Mg2ZnCdO4 [P-4m2], 1 + 1 superlattice / WC / calculated band gap E_g: 1.3 eV